Compound	Space group	Theory	Remark	Result	measured
tetragonal KNaNdNbO5	P4/nmm, No. 129	r2SCAN	-	electronic permittivity 3.37; ionic permittivity 9.56; refractive index 1.84; birefringence 0.059; reflectance below the gap 0.087; electronic polarisability 14.3 Å³ per formula unit	-
monoclinic NaVO2F2	P21, No. 4	HSE06	-	electronic permittivity 2.99; refractive index 1.73; birefringence 0.458; reflectance below the gap 0.072; electronic polarisability 7.24 Å³ per formula unit	-
monoclinic SrCaLaSbO6	Pc, No. 7	HSE06	-	electronic permittivity 3.63; refractive index 1.91; birefringence 0.024; reflectance below the gap 0.097; electronic polarisability 15.7 Å³ per formula unit	-
orthorhombic Ga2SnO4	Ama2, No. 40	HSE06	-	electronic permittivity 3.74; refractive index 1.93; birefringence 0.078; reflectance below the gap 0.101; electronic polarisability 11.9 Å³ per formula unit	-
triclinic Ba2Se3S	P1, No. 1	r2SCAN and r2SCAN+rVV10	-	electronic permittivity 6.08; ionic permittivity 4.39; refractive index 2.47; birefringence 0.880; reflectance below the gap 0.179; electronic polarisability 28.9 Å³ per formula unit	-
Ta3N5	Cmcm	HSE06	-	electronic permittivity 8.43; refractive index 2.90; birefringence 0.093; reflectance below the gap 0.238; electronic polarisability 17.4 Å³ per formula unit	-
CoAsO4	C2/m	HSE06	-	electronic permittivity 4.37; refractive index 2.09; birefringence 0.674; reflectance below the gap 0.124; electronic polarisability 7.74 Å³ per formula unit	-
BaAu2SiSe3S	P1	r2SCAN and r2SCAN+rVV10	-	electronic permittivity 6.60; ionic permittivity 5.83; refractive index 2.57; birefringence 0.281; reflectance below the gap 0.193; electronic polarisability 32.6 Å³ per formula unit	-
orthorhombic Cu2O3	Fdd2, No. 43	HSE06	-	electronic permittivity 8.85; refractive index 2.97; birefringence 0.719; reflectance below the gap 0.247; electronic polarisability 8.46 Å³ per formula unit	-
α-MnMoO4-type CrVO4	C2/m	r2SCAN+U and HSE06	-	electronic permittivity 4.70; ionic permittivity 5.00; refractive index 2.17; birefringence 0.014; reflectance below the gap 0.136; electronic polarisability 9.31 Å³ per formula unit	-
Fe-cordierite (Fe2Al4Si5O18)	-	r2SCAN+U and HSE06	has imaginary modes	electronic permittivity 2.38; refractive index 1.54; birefringence 0.016; reflectance below the gap 0.046; electronic polarisability 29.8 Å³ per formula unit; highest polar longitudinal frequency 1234 cm-1	refractive index 1.57 (sekaninaite, orthorhombic, at 589 nm)
cubic Cs2CdFe(CN)6	Fm-3m, No. 225	r2SCAN	has imaginary modes	electronic permittivity 2.81; refractive index 1.68; birefringence 0.000; reflectance below the gap 0.064; electronic polarisability 27.6 Å³ per formula unit; highest polar longitudinal frequency 2142 cm-1	-
orthorhombic Sr2CaAs2	Ibam, No. 72	HSE06	-	electronic permittivity 6.86; refractive index 2.62; birefringence 0.131; reflectance below the gap 0.200; electronic polarisability 25.1 Å³ per formula unit	-
triclinic Li6Zr6HCl18	P1, No. 1	r2SCAN and HSE06	-	electronic permittivity 3.84; ionic permittivity 5.55; refractive index 1.96; birefringence 0.051; reflectance below the gap 0.105; electronic polarisability 76.5 Å³ per formula unit	-
Y11Nb3O24	P1	HSE06	-	electronic permittivity 4.02; refractive index 2.01; birefringence 0.055; reflectance below the gap 0.112; electronic polarisability 60.9 Å³ per formula unit	-
orthorhombic Sr2ZnHfS5	Cmc21, No. 36	HSE06	-	electronic permittivity 5.47; refractive index 2.34; birefringence 0.182; reflectance below the gap 0.161; electronic polarisability 29.3 Å³ per formula unit	-
Ba2CaWO6	Fm-3m	r2SCAN	has imaginary modes	electronic permittivity 4.17; refractive index 2.04; birefringence 0.000; reflectance below the gap 0.117; electronic polarisability 18.2 Å³ per formula unit; highest polar longitudinal frequency 729 cm-1	-
beta-GeSe2	-	r2SCAN and r2SCAN+rVV10	-	electronic permittivity 5.88; ionic permittivity 1.84; refractive index 2.42; birefringence 0.352; reflectance below the gap 0.173; electronic polarisability 13.0 Å³ per formula unit	GeSe2 (phase not stated): refractive index 2.65 (at 589 nm, least principal value)
tetragonal Cs3FeBr5	I4/mcm, No. 140	r2SCAN+U+rVV10 and HSE06	-	electronic permittivity 2.88; ionic permittivity 3.18; refractive index 1.70; birefringence 0.019; reflectance below the gap 0.067; electronic polarisability 31.5 Å³ per formula unit	-
NdVO4	I41/amd	HSE06	-	electronic permittivity 3.72; refractive index 1.93; birefringence 0.190; reflectance below the gap 0.101; electronic polarisability 9.90 Å³ per formula unit	-
hilgardite-1A (Ca2B5O9Cl·H2O)	P1, No. 1	r2SCAN	-	electronic permittivity 2.74; ionic permittivity 5.54; refractive index 1.66; birefringence 0.048; reflectance below the gap 0.061; electronic polarisability 18.0 Å³ per formula unit	refractive index 1.636 (hilgardite, triclinic, single crystal, at 589 nm)
hexagonal Tb2OSeF2	P63/m, No. 176	r2SCAN	-	electronic permittivity 4.43; ionic permittivity 8.97; refractive index 2.11; birefringence 0.176; reflectance below the gap 0.127; electronic polarisability 12.3 Å³ per formula unit	-
CaFe3O(PO4)3	P21/m	HSE06	-	electronic permittivity 3.38; refractive index 1.84; birefringence 0.050; reflectance below the gap 0.087; electronic polarisability 25.3 Å³ per formula unit	-
Ba2InAlO5	Imma	HSE06	-	electronic permittivity 3.60; refractive index 1.90; birefringence 0.056; reflectance below the gap 0.096; electronic polarisability 15.3 Å³ per formula unit	-
monoclinic CsLiCrO4	P21/c, No. 14	HSE06	-	electronic permittivity 2.69; refractive index 1.64; birefringence 0.018; reflectance below the gap 0.059; electronic polarisability 10.5 Å³ per formula unit	-
Ba6ZrO8	Fm-3m	r2SCAN	-	electronic permittivity 3.67; ionic permittivity 20.1; refractive index 1.92; birefringence 0.000; reflectance below the gap 0.099; electronic polarisability 35.2 Å³ per formula unit	-
MnCO3	P2/c	HSE06	-	electronic permittivity 2.99; refractive index 1.73; birefringence 0.215; reflectance below the gap 0.071; electronic polarisability 5.10 Å³ per formula unit	MnCO3 (calcite type, R-3c): refractive index 1.738 (geometric mean of ordinary (twice) and extraordinary indices); MnCO3 (rhodochrosite, R-3c): size of the birefringence 0.219 (at 589 nm, uniaxial negative)
orthorhombic Sr2GdCu2GaO7	Ima2, No. 46	HSE06	-	electronic permittivity 4.18; refractive index 2.04; birefringence 0.146; reflectance below the gap 0.118; electronic polarisability 20.8 Å³ per formula unit	-
triclinic ScSeS	P-1, No. 2	HSE06	-	electronic permittivity 8.35; refractive index 2.89; birefringence 0.556; reflectance below the gap 0.236; electronic polarisability 10.9 Å³ per formula unit	-
monoclinic LiCeO2	P21/c, No. 14	HSE06	-	electronic permittivity 4.08; refractive index 2.02; birefringence 0.015; reflectance below the gap 0.114; electronic polarisability 6.14 Å³ per formula unit	-
Ca3MoO6	P21/c	HSE06	-	electronic permittivity 4.11; refractive index 2.03; birefringence 0.042; reflectance below the gap 0.115; electronic polarisability 15.5 Å³ per formula unit	-
monoclinic Mg(HSeO3)2	P21/c, No. 14	r2SCAN	-	electronic permittivity 2.92; ionic permittivity 2.94; refractive index 1.71; birefringence 0.075; reflectance below the gap 0.068; electronic polarisability 12.4 Å³ per formula unit	-